PBEsol, quasi-harmonic to first order gives AlB2-type ZrB2 (P6/mmm) an orientationally averaged linear TEC α at T = 300 K (GGA-PBEsol) of 4.9 ppm/K, an average linear thermal expansion coefficient from 300 to 1000 K calculated with PBEsol of 6.6 ppm/K and a mode-averaged Grüneisen parameter at 300 K calculated with the PBEsol functional of 1.35. As measured, it has a linear thermal expansion coefficient of 6.9 10⁻⁶/K (hexagonal, 293 to 1273 K).
PBEsol, quasi-harmonic to first order gives MnP-type NiSi an orientationally averaged linear TEC α at T = 300 K (GGA-PBEsol) of 9.3 ppm/K, an average linear thermal expansion coefficient from 300 to 1000 K calculated with PBEsol of 10.4 ppm/K and a mode-averaged Grüneisen parameter at 300 K calculated with the PBEsol functional of 1.62. In experiments on NiSi (Pnma), the linear thermal expansion coefficient is 12 10⁻⁶/K (approximate average for polycrystalline thin film).
PBEsol, quasi-harmonic to first order predicts that BaMg2Au4 (I4/mmm) has an orientationally averaged linear TEC α at T = 300 K (GGA-PBEsol) of 21.2 ppm/K, a mode-averaged Grüneisen parameter at 300 K calculated with the PBEsol functional of 2.43 and a thermal pressure coefficient αK_T at 300 K (PBEsol) of 4.69 MPa/K.
PBEsol, quasi-harmonic to first order gives WAlB MAB phase an orientationally averaged linear TEC α at T = 300 K (GGA-PBEsol) of 6.8 ppm/K, an average linear thermal expansion coefficient from 300 to 1000 K calculated with PBEsol of 8.0 ppm/K, a mode-averaged Grüneisen parameter at 300 K calculated with the PBEsol functional of 1.68 and a thermal pressure coefficient αK_T at 300 K (PBEsol) of 4.72 MPa/K.
PBEsol, quasi-harmonic to first order gives Mn4BeB4 (Immm) an orientationally averaged linear TEC α at T = 300 K (GGA-PBEsol) of 5.9 ppm/K, an average linear thermal expansion coefficient from 300 to 1000 K calculated with PBEsol of 7.5 ppm/K, a mode-averaged Grüneisen parameter at 300 K calculated with the PBEsol functional of 1.24 and a thermal pressure coefficient αK_T at 300 K (PBEsol) of 4.48 MPa/K.
PBEsol, quasi-harmonic to first order gives Sc2MgIn (Fm-3m) an orientationally averaged linear TEC α at T = 300 K (GGA-PBEsol) of 13.6 ppm/K, an average linear thermal expansion coefficient from 300 to 1000 K calculated with PBEsol of 14.4 ppm/K, a mode-averaged Grüneisen parameter at 300 K calculated with the PBEsol functional of 1.43 and a thermal pressure coefficient αK_T at 300 K (PBEsol) of 2.62 MPa/K.
PBEsol, quasi-harmonic to first order gives ScNiC2 (P4/nmm) an orientationally averaged linear TEC α at T = 300 K (GGA-PBEsol) of 9.0 ppm/K, an average linear thermal expansion coefficient from 300 to 1000 K calculated with PBEsol of 10.5 ppm/K and a mode-averaged Grüneisen parameter at 300 K calculated with the PBEsol functional of 1.68.
PBEsol, quasi-harmonic to first order predicts that AlB2-type HfB2 (P6/mmm) has an orientationally averaged linear TEC α at T = 300 K (GGA-PBEsol) of 4.9 ppm/K, an average linear thermal expansion coefficient from 300 to 1000 K calculated with PBEsol of 6.5 ppm/K and a mode-averaged Grüneisen parameter at 300 K calculated with the PBEsol functional of 1.37. When HfB2 (P6/mmm) is measured, the linear thermal expansion coefficient is 5.5 10⁻⁶/K (ceramic, mean up to the stated temperature).
PBEsol, quasi-harmonic to first order gives TiAlSi (Cmcm) an orientationally averaged linear TEC α at T = 300 K (GGA-PBEsol) of 10.3 ppm/K, an average linear thermal expansion coefficient from 300 to 1000 K calculated with PBEsol of 11.5 ppm/K, a mode-averaged Grüneisen parameter at 300 K calculated with the PBEsol functional of 1.55 and a thermal pressure coefficient αK_T at 300 K (PBEsol) of 3.82 MPa/K.
PBEsol, quasi-harmonic to first order gives NaBaIrH6 (F-43m) an orientationally averaged linear TEC α at T = 300 K (GGA-PBEsol) of 25.8 ppm/K and a mode-averaged Grüneisen parameter at 300 K calculated with the PBEsol functional of 1.56.
PBEsol, quasi-harmonic to first order gives NbP4 (C2/c) an orientationally averaged linear TEC α at T = 300 K (GGA-PBEsol) of 5.2 ppm/K, an average linear thermal expansion coefficient from 300 to 1000 K calculated with PBEsol of 6.2 ppm/K, a mode-averaged Grüneisen parameter at 300 K calculated with the PBEsol functional of 0.94 and a thermal pressure coefficient αK_T at 300 K (PBEsol) of 1.94 MPa/K.
PBEsol, quasi-harmonic to first order gives ErMg3 (Fm-3m) an orientationally averaged linear TEC α at T = 300 K (GGA-PBEsol) of 18.9 ppm/K, a mode-averaged Grüneisen parameter at 300 K calculated with the PBEsol functional of 1.42 and a thermal pressure coefficient αK_T at 300 K (PBEsol) of 2.37 MPa/K.
PBEsol, quasi-harmonic to first order predicts that Hf3Zr3IrAl2 (P-62m) has an orientationally averaged linear TEC α at T = 300 K (GGA-PBEsol) of 8.3 ppm/K, an average linear thermal expansion coefficient from 300 to 1000 K calculated with PBEsol of 8.9 ppm/K, a mode-averaged Grüneisen parameter at 300 K calculated with the PBEsol functional of 1.47 and a thermal pressure coefficient αK_T at 300 K (PBEsol) of 2.97 MPa/K.
PBEsol, quasi-harmonic to first order gives Cu3Si5P8 (Pmm2) an orientationally averaged linear TEC α at T = 300 K (GGA-PBEsol) of 4.4 ppm/K, an average linear thermal expansion coefficient from 300 to 1000 K calculated with PBEsol of 5.6 ppm/K, a mode-averaged Grüneisen parameter at 300 K calculated with the PBEsol functional of 0.69 and a thermal pressure coefficient αK_T at 300 K (PBEsol) of 1.36 MPa/K.
PBEsol, quasi-harmonic to first order gives Y3Tc (Pnma) an orientationally averaged linear TEC α at T = 300 K (GGA-PBEsol) of 8.7 ppm/K, an average linear thermal expansion coefficient from 300 to 1000 K calculated with PBEsol of 9.2 ppm/K, a mode-averaged Grüneisen parameter at 300 K calculated with the PBEsol functional of 1.04 and a thermal pressure coefficient αK_T at 300 K (PBEsol) of 1.65 MPa/K.